DFT results

amorphous InGaZnO4, O atom (bonded to 1 In, 1 Ga and 1 Zn; to 1 In, 1 Ga and 2 Zn without the defect; 2.38 Å from the defect) at an O vacancy (charge +2; the missing O was bonded to 2 In and 2 Zn; nearest metals Zn at 2.2 Å, In at 2.3 Å, In at 2.4 Å, Zn at 2.5 Å and Zn at 3.4 Å) by r2SCAN (remark: such values missed their lab check; a learned potential made the glass) => ¹⁷O quadrupolar coupling constant C_Q 5.35 MHz, EFG asymmetry parameter η 0.29